crystal; symmetry; case; theory; result
Cu; Fm-3m, No. 225; Sb solute atom at the (111) surface, stepped (557) surface, no reconstruction, 12.4 Å wide terraces, close-packed A steps decorated with one Sb adatom every 7.6 Å; GGA-PBEsol; "z − z(unrelaxed step edge) 0.10 Å; lateral offset from the unrelaxed step edge toward the lower terrace 2.18 Å; closest Sb-Cu contact 2.60 Å"
Co; Fm-3m, No. 225; atomic hydrogen adsorbed on the (111) surface, (332) stepped surface, unreconstructed, close-packed B-type step with triangular microfacet, terrace width 11.3 Å, H in the step hcp site, 7.3 Å of step per H, coordination 2 terrace Co + 1 step-edge Co; GGA-PBEsol; "z − z(unrelaxed step edge) 0.98 Å; lateral offset from the unrelaxed step edge toward the lower terrace -1.45 Å; closest H-Co contact 1.73 Å"